Simulation summary

ordered PbAs0.25P0.75 (R-3, no. 148) by r2SCAN+rVV10 => atomic volume 31.9 Å^3/atom